gas-phase dissociation dmap⁺ (rearranged) → (CH3)2NCH2C(O)CH3 + H⁺, parent molecule: 1-dimethylamino-2-propoxyl radical; ωB97M-V//ωB97X-D3(BJ) (remark: not checked against measurements); ΔE_diss(0 K) 9.29 eV
gas-phase reaction As(SiH3)2⁻ → As(SiH3) + SiH3⁻; ωB97M-V//ωB97X-D3(BJ) (remark: not checked against measurements); ΔE_diss(0 K) 3.40 eV
gas-phase dissociation iPrCpH⁺ → C8H11⁺ (SMILES C[C](C)C1=CC=CC1) + H, parent molecule: 1-isopropylcyclopentadiene; ωB97M-V//ωB97X-D3(BJ) (remark: not checked against measurements); ΔE_diss(0 K) 1.80 eV
gas-phase dissociation AsH2(NHtBu)⁺ → AsH2 + NHtBu⁺ (rearranged); ωB97M-V//ωB97X-D3(BJ) (remark: not checked against measurements; the ion is at best metastable); ΔE_diss(0 K) -0.50 eV